Computed values

| Compound | Symmetry | Functional | Density of states within about 0.2 eV of the Fermi level [states/eV per atom] |
|---|---|---|---|
| rhombohedral AsHMg$_2$ | R$\bar{3}$m | PBEsol | 0.078 |